DFT results

When the Si3H8–MoSi2(110) adsorption system (tetragonal substrate, molybdenum/silicon surface termination) is calculated with r2SCAN+rVV10//rev-vdW-DF2 (remark: the same calculation in rev-vdW-DF2 missed its lab check on binding energies; an adsorbate has partly split), the G_ads (harmonic), 10 Pa, 200 °C is -2.00 eV, the G_ads (harmonic), 10 Pa, 300 °C is -1.69 eV and the G_ads (harmonic), 10 Pa, 400 °C is -1.38 eV.

We ran r2SCAN+rVV10 on ZrO2 with the monoclinic P21/c structure and 6.25% cationic substitution by Ti (epitaxially strained to the (001) plane of the polar phase at +2% biaxial strain, in its own lowest-energy orientation, single Zr30Ti2O64 SQS) and found that its Bader charge of Ti (average) is 2.35 e, its Bader charge of Zr (average) is 2.68 e and its Bader charge of O (average) is -1.33 e.

We ran RPBE//rev-vdW-DF2 on SiCl3CH3(a) → CH3(a) + SiCl3(a) at the Si-terminated CoSi2(111) surface (remark: a structure isn't fully relaxed) and found that its transition-state energy referenced to the vapour-phase reactant is 2.16 eV.

We ran PBE0-D3(BJ)//ωB97X-D3(BJ) on the gas-phase dissociation W(iPr)Cl5 → WCl5 + iPr (remark: not checked against measurements) and found that its 0 K bond dissociation energy is 0.76 eV.

We ran r2SCAN+rVV10 on the reaction Si-O + H2O → Si-OH + H-O of one molecule with one Si-O bond in CaMgSi2O6 in non-crystalline form (at one 1.62 Å bond picked as typical, with the attacked Si bonded to 4 O, and the leaving O to 1 Si and 2 Ca at angles of 94° and 108° to the bond, with the molecule beside it, before it reacts) (remark: a learned potential made the glass; other bonds change too) and found that its net atomic charge on the attacked Si (Bader) is 3.20 e, its leaving O Bader charge is -1.55 e, its net Bader charge on the reacting molecule's O is -1.30 e and its Bader charge on the transferred H atom is 0.64 e.

We ran r2SCAN+rVV10 on the reaction O-H* + MoCl5 → O-MoCl4* + HCl at a full inhibitor layer of trimethoxy(propyl)silane (bound by Si(nPr)(OMe)3 + H* → SiC5H13O2* + CH4O; 1.8 per nm²), less one molecule per cell, on O-covered TiN(111) (1 ML O in the sites the next N layer would occupy), 1/3 of the O carrying H (supercell area of 1.62 nm²) (remark: not checked against measurements) and found that its TS energy relative to separated reactants is -1.86 eV, its shift of the transition-state energy by the inhibitor, inhibited less uninhibited surface, each at its best site is -0.52 eV, its ΔE, separated reactants → adsorbed products is -1.94 eV and its ΔE, separated reactants → separated products is -1.00 eV.

We ran r2SCAN on an O atom (bonded to 2 Ga and 1 Zn; 3.16 Å from the defect) at an O vacancy holding one H (charge -1; as H on metal; the missing O was bonded to 2 In and 1 Ga; nearest metals Ga at 1.9 Å, In at 2.0 Å, In at 2.2 Å, Zn at 3.3 Å and Zn at 3.4 Å) in InGaZnO4 in a low-density amorphous state at 4.75 g/cm³ (remark: not checked against measurements; a learned potential made the glass; the structure isn't a minimum in HSE06; metals trap two of the electrons, and in HSE06 such forms are almost never as stable as charge +1; without the cell's charged background, about 0.2 eV higher per unit of positive charge; with the core hole its sign may differ) and found that its O 1s binding energy shift in the initial-state approximation, relative to the O mean in the pristine film is 0.06 eV and its initial-state chemical shift of the O 1s XPS binding energy from the same atom's defect-free value is -0.55 eV.

When Si in place of one Pt atom in the top plane of the Pt(111) surface is calculated with r2SCAN+rVV10 on rescaled rev-vdW-DF2 geometries (remark: the same calculation in rev-vdW-DF2 missed its lab check on pure metals), the substitution energy E_sub (Si on the Pt site, elemental solid reference states) is -1.60 eV and the ΔE_seg (this site minus the equivalent site at 4.6 Å depth) is -0.16 eV.

We ran transition-state theory on HSE06-D3(BJ)//r2SCAN+rVV10 on the reaction [C6H6N]* + Mo(CO)6 → [C6H6N]Mo(CO)5* + CO at a full inhibitor layer of aniline (bound by aniline + OH* → C6H6N* + H2O; 4.5 per nm²), less one molecule per cell, on amorphous Al2O3 with 7.2 OH/nm² (surface cell area 1.11 nm², p = 10 Pa) (remark: not checked against measurements; one patch of a glass that a learned potential made; the slab has a lower form; with estimated vibrations) and found that its common logarithm of the net per-site reaction rate in s⁻¹ at 150 °C, competition from other reactions ignored is -16.4, its common logarithm of the net per-site reaction rate in s⁻¹ at 250 °C, competition from other reactions ignored is -13.4 and its common logarithm of the net per-site reaction rate in s⁻¹ at 350 °C, competition from other reactions ignored is -11.2.

When GaCl3 on (2×1) Si0.5Ge0.5(100) with the dimer dangling bonds saturated by hydrogen, one H per dimer atom (coverage 0.82 per nm², reacted: its Ga on 1 Ge, 1 of its Cl on 1 Si, inserted into a surface bond, and in the surface 1 Ge-Si bond opened) is calculated with r2SCAN+rVV10 (remark: not checked against measurements; one random arrangement of the alloy; counts from the monomer, though the vapour can be largely dimers; other products may be lower), the ΔE_ads, reactive, from the gas phase (exothermic < 0) is -0.92 eV.

We ran B2GP-PLYP-D3(BJ)//ωB97X-D3(BJ) on the gas-phase dissociative electron attachment e⁻ + InMe2(OCH2CF3) → InMe(OCH2CF3)⁻ + CH3 (remark: not checked against measurements) and found that its thermodynamic threshold energy at 0 K is 0.54 eV.

We ran RPBE//rev-vdW-DF2 on a self-adatom on Ir(111) precovered with 9.7 Zn atoms nm⁻² (A = 1.03 nm²) (remark: the same calculation in rev-vdW-DF2 missed its lab check on clean surfaces) and found that its formation energy relative to Ir(s) is 0.82 eV and its ΔΔE_ads vs. clean surface (positive = weaker binding) is -0.90 eV.

We ran PBEsol + Landauer transport on Ti substituting for Si at the asymmetric 82° grain boundary (-1 3 -2)/(-1 0 1) in C54 TiSi2 (lowest arrangement found, 2.48 antisite atoms per nm², with a the shortest axis and c the longest) (remark: the same calculation in r2SCAN missed its lab check on pure metals' clean boundaries) and found that its AR is 1.94 fΩ m², its mean reflection coefficient for electrons arriving from the (-1 3 -2) grain is 54.7 %, its mean reflection coefficient for electrons arriving from the (-1 0 1) grain is 55.8 % and its Landauer conductance per unit area is 0.2848 ×10¹⁵ S/m².

When gaseous Ta(SH) (name: (sulfanyl)tantalum) is calculated with ωB97X-D3(BJ) (remark: a ground state's spin is unsure), the ZPVE is 0.224 eV.

We ran HSE06-D3(BJ)//r2SCAN+rVV10 on the reaction O-H* + CoCp2 → O-Co(C5H5)* + CpH (CoCp2 = bis(cyclopentadienyl)cobalt) at a full inhibitor layer of (dimethylamino)trimethylsilane (bound by SiMe3(NMe2) + H* → SiC3H9* + C2H7N; 0.7 per nm²) on model SiOCH: methylated a-SiO2, 2.8 Si-CH3 nm⁻², 1.4 OH nm⁻² (supercell area of 1.45 nm²) (remark: not checked against measurements; its electronic state is in doubt; one patch of a glass that a learned potential made; the slab may have a lower form) and found that its ΔE, separated reactants → separated products is 1.28 eV.

When Mg2Rh in I4/mmm ((111) single crystal, transport along [1-10], fully diffuse surface scattering (p = 0)) is calculated with r2SCAN + a Boltzmann size-effect model (remark: not checked against measurements; its bulk resistivity comes from a calculation that missed its lab check), the film resistivity ρ at t = 5 nm, T = 295 K is 15.6 μΩ·cm, the film resistivity ρ at t = 10 nm, T = 295 K is 11.5 μΩ·cm and the film resistivity ρ at t = 20 nm, T = 295 K is 9.22 μΩ·cm.

We ran rev-vdW-DF2 on an ordered monolayer of the alcohol C10H5F17O (R-OH → RO* + H*, R = 1H,1H,2H,2H-perfluorodecyl, H* on a surface anion) on clean Cu2O(111) (surface density 2.15 molecules per nm², 2 in each cell) (remark: this kind of calculation missed its lab check; a non-stoichiometric surface may be more stable; protons moved, so the layer isn't quite the equation's product; includes a rearrangement of the surface) and found that its adlayer thickness from the outermost atom of the uncoated surface to that of the adsorbates, disregarding hydrogen is 8.9 Å.

We ran DD-PBE0 on interstitial O in a non-crystalline In-Ga-Zn mixed oxide (In:Ga:Zn = 2:1:2 by moles of metal) (where, in charge state 0, a peroxide bond joins an O lying 1.99 and 1.99 Å from two Zn atoms to an O lying 1.96 Å from Zn and 2.24 Å from In) (remark: a learned potential made the glass; not checked against measurements, and a related check on crystals missed; a single hole may be bound too weakly; one site in one model; a lower form of another sort isn't counted) and found that its charge-state transition level (-/0) under the CBM is 0.26 eV, its charge-state transition level (2-/-) under the CBM is 1.56 eV, its charge-state transition level (-/0) referenced to the VBM is 2.96 eV and its charge-state transition level (2-/-) referenced to the VBM is 1.66 eV.

When phosphorus interstitial migration in copper dialuminide in I4/mcm (highest-lying saddle-point configuration for phosphorus migration in the [001] direction, with 5 Al and 4 Cu beside the migrating atom) is calculated with r2SCAN, the lower P vibrational frequency ħω normal to the jump path in a rigid host lattice is 36 meV and the vibrational quantum of P for the higher of two modes orthogonal to the reaction coordinate (rigid host) is 42 meV.

We ran HSE06 on an As_{Ga} center in corundum-type gallium oxide (remark: the host's gap may be too narrow) and found that its charge-state transition level (0/2+) referenced to the VBM is 3.50 eV and its charge-state transition level (0/2+) under the CBM is 1.14 eV.

We ran ωB97M-V//ωB97X-D3(BJ) on the gas-phase electron-impact dissociative ionization MoFCl5 + e⁻ → Cl⁺ + MoFCl4 + 2e⁻ (remark: not checked against measurements; far from the other functionals) and found that its thermodynamic threshold energy at 0 K is 13.97 eV.

When the gas-phase dissociative electron attachment e⁻ + Mo(CO)(PMe3) → Mo(CO)⁻ + PMe3 is calculated with PBE0-D3(BJ)//ωB97X-D3(BJ) (remark: not checked against measurements; a ground state's spin is unsure), the thermodynamic threshold energy at 0 K is 0.93 eV.

When the band of the Mo-N stretch of N bonded to Mo and Si (mixed with the twist of NH2 bonded to two Si; Si-N stretch of N bonded to Mo and Si; one mode per cell) at the reacting site before the step N-MoF5* + N2H4 → N-MoF4(NHNH2)* + HF (earlier: MoF6 binds at N-H and loses F as HF; one surface proton had also moved) on β-Si3N4(0001) with 6.0 NH2 and 6.0 NH per nm² (1.5 nm² cell) is calculated with rev-vdW-DF2 (remark: not checked against measurements), the IR intensity per cell from the dynamic dipole normal to the surface is 210 km/mol.

We ran TASK on r2SCAN+rVV10 geometries on a ferroelectric Pca2_1 Hf0.5Zr0.5O2(001) film sandwiched between Ti-terminated TiB2(0001) electrodes under short-circuit conditions (8 cation layers thick, ordered alloy, AlB2-type TiB2 strained to match the film, abrupt interfaces, single domain, polarization relative to cubic fluorite) (remark: the same calculation in r2SCAN+rVV10 missed its lab check; a band edge is near the Fermi level in r2SCAN+rVV10, so carriers may spill into the film; includes any change in the interface's bonding) and found that its n-type SBH difference between polarization states (away from minus toward the electrode) is 0.89 eV.